{"compound": "Si2Ta3W", "space_group": "C2", "system": "+1.2% shear strain between [001] and [010]", "method": "r2SCAN", "mean nearest-neighbour distance [Å]": 2.564, "d_min(W–first shell) [Å]": 2.549, "longest center-to-vertex distance in the W coordination polyhedron [Å]": 3.309}